Simulation summary

Within DFT-LDA, a Co dopant on an Ir site (CoIr) in Ca5Ir3O12 in P-62m (1-in-6 replacement) is found to have an electronic density of states near the Fermi level (within about 0.4 eV) of 0.643 states/eV per atom, a spin polarization ratio near the Fermi energy of -7.87 %, a total spin moment per cell of 2.457 μ_B and a largest atomic spin magnetic moment of 2.007 μ_B.
Within HSE, a neutral Zn vacancy defect (VZn) (site 1 of 2) in AuSr2Zn3 in Fmmm (supercell size: 36 atoms) is found to have an electronic density of states near the Fermi level (within about 0.4 eV) of 0.522 states/eV per atom.
A neutral Sb vacancy defect (VSb) in BiSbZr6 in Pm-3 (supercell size: 32 atoms) was studied in MVS, where its electronic density of states near the Fermi level (within about 0.4 eV) equals 1.214 states/eV per atom.
Ba2CaPd3Bi4 in P-4m2 was studied in HSE, where its electronic density of states near the Fermi level (within about 0.4 eV) equals 0.403 states/eV per atom.